DFT results

r2SCAN-D4//ωB97X-D3(BJ) gives the gas-phase dissociative electron attachment e⁻ + GeF4(SMe2) → GeF3(SMe2)⁻ (as loosely held pieces) + F (remark: not checked against measurements) a thermochemical threshold at 0 K of 1.72 eV.
HSE predicts that B on Mg's site in MgO (Fm-3m) (charge 0, spin 1/2, about C3v symmetry, nucleus: Mg with 6 O at 1.96 to 2.13 Å, 4.7 Å from the atom with the most spin, mean of 3 alike) (remark: the isotropic part lacks core polarization) has a ²⁵Mg principal hyperfine coupling constant of smallest magnitude of -2.87 MHz, a principal value of A(²⁵Mg) with the second-largest magnitude of -2.87 MHz and a principal value of A(²⁵Mg) with the greatest magnitude of -3.37 MHz.
transition-state theory on optB88-vdW//r2SCAN+rVV10 gives tricarbonyl(trimethylenemethane)ruthenium adsorbed on a full inhibitor layer of butylphosphonic acid (bound by BuPO3H2 + OH* → PC4H10O3* + H2O; 3.3 per nm²) on amorphous HfO2 with 6.7 OH per nm² (1.19 nm² cell) (remark: not checked against measurements; one patch of a glass that a learned potential made; with estimated vibrations) an Arrhenius activation energy of molecular desorption at 250 °C of 0.65 eV, a log10 k_des (k_des in s⁻¹) for desorption of the intact molecule at 150 °C of 9.7, a log10 k_des (k_des in s⁻¹) for desorption of the intact molecule at 250 °C of 11.3 and a log10 k_des (k_des in s⁻¹) for desorption of the intact molecule at 350 °C of 12.3.
HISS gives an H atom in an interstitial position near the boundary between monoclinic HfO₂(001) and amorphous SiO₂ (5.6 Å deep in monoclinic HfO₂ as measured from interface 2, binding 1 O when charged +1 and 3 Hf when charged -1) (remark: one site in one model; shallow levels aren't counted; its depth differs with its charge) a lowest-formation-energy charge state at the VBM of monoclinic HfO₂ of 1 e and an equilibrium charge state q for EF at the monoclinic HfO₂ CBM of -1 e.
ωB97M-V//ωB97X-D3(BJ) predicts that the protonolysis reaction Ga(C₂H₅)₃(g) + HI(g) → Ga(C₂H₅)₂I(g) + C₂H₆(g) (remark: this method missed its lab check on activation energies) has an activation enthalpy at 298 K relative to the separated reactants on the singlet surface of 8.9 kJ mol⁻¹.
RPBE on rescaled PBEsol geometries gives a (01-19) slab of Ti (P6₃/mmc) (non-reconstructed, misoriented from the (0001) plane) (remark: not checked against measurements) a work function of 3.9 eV. Measurements on Ti (hcp, P63/mmc) find a work function of 4.33 eV.
r2SCAN+rVV10 gives a freestanding anatase (I41/amd) TiO₂ (110) slab with 13 cation layers (zero adsorbate coverage) (remark: not checked against measurements) a surface energy σ (mean of both faces) of 1.5 J/m^2 and an absolute vacuum-level difference between the two surfaces of 0.01 eV.
ωB97M-V/SMD//B3LYP-D4 gives the third intermediate in the aqueous cleavage of the Si-O bond of Si(NHSiH3)(OSiH3)(OH)-OSiH3 (a cluster model of silicon oxynitride) by acid hydrolysis with H3O⁺ (3 further explicit waters, etchant at 1 mol/L, associative path; at this point: adduct) a Wiberg bond order (WBO) of the silicon–oxygen bond to the leaving group of 0.39, an intrinsic atomic orbital (IAO) charge on the Si center of 1.85 e and an intrinsic atomic orbital (IAO) charge of the departing oxygen of -0.84 e.
r2SCAN+rVV10 predicts that Pca21-phase Hf₀.₅Zr₀.₅O₂ doped with 12.5% La and 6.25% Ge (cation-site basis) and containing 3.12% compensating O vacancies (O-site basis) (at zero stress, single quasirandom Hf₁₃Zr₁₃La₄Ge₂O₆₂ supercell without domain walls, tensor axes: 1 long axis, 3 along P (P = 0 in fluorite)) (remark: not checked against measurements) has a piezoelectric tensor component e33 of -0.49 C/m², a piezoelectric tensor component e31 of -0.16 C/m², a piezoelectric tensor component e32 of -0.39 C/m², a piezoelectric tensor component e15 of 0.35 C/m² and a piezoelectric tensor component e24 of 1.10 C/m².
r²SCAN predicts that C on Si's site next to interstitial F in diamond cubic Si (Fd-3m) (charge -1, Cs but nearly C2v symmetry, local vibrational mode: the 2nd highest of 3) has a KE(defect C)/KE(mode) of 0.80, a squared amplitude of the normalised mass-weighted eigenvector on a Si atom 1.97 Å from the defect C, larger of 2 such values of 0.08, a lower of the kinetic energy distribution (KED) fractions for the 2 silicon atoms 1.97 Å from the defect's carbon of 0.08 and an angular deviation from ⟨110⟩ of the motion of the carbon atom in the defect of 0 °.
PBEsol on HSE06 geometries gives a hydrogen interstitial defect complexed with a fluorine interstitial defect in monoclinic ZrO₂ (P2₁/c) (charge -1, spin 1/2, about C1 symmetry, nucleus: Zr with 7 O at 2.06 to 2.23 Å, 3.42 Å from the atom with the most spin) (remark: not checked against measurements; this charge is never the stable one) a ⁹¹Zr quadrupole coupling constant CQ of -25.8 MHz.
PBEsol on r2SCAN geometries predicts that vacancy-assisted copper migration in Nb₂N (P-31m) (substitutional on the Nb site, paired with a Nb vacancy, chemical potentials limited by the elemental phases or spontaneous vacancy formation, competing compounds neglected) (remark: the same calculation in r2SCAN missed its lab check; diffusion in real samples may be far faster) has a Q with thermal equilibrium vacancies (Nb-rich limit) of 5.89 eV and a Q with thermal equilibrium vacancies (N-rich limit) of 4.28 eV.